First-principles data

formula; space group; system; functional; remark; result
Ga₃Al₂NAs₄; R3m; -; GGA-PBE; -; formation enthalpy -0.23 eV per atom
SnGeSi₄; Imm2; -1.5% isotropic strain within the (001) plane; GGA-PBEsol; -; average volume per atom 22.2 A^3/atom
Si₆CGe₅; P3m1; +3% isotropic strain within the (0001) plane; PET-MAD-S 1.6 (machine-learned potential); -; average volume per atom 20.4 A^3/atom
ordered In₀.₅Ga₀.₅N; P3m1; uniaxial [1-100] strain of +0.75%; PET-MAD-S 1.6 (machine-learned potential); without LO-TO splitting; highest phonon wavenumber at q = 0 (without LO–TO splitting) 659 cm⁻¹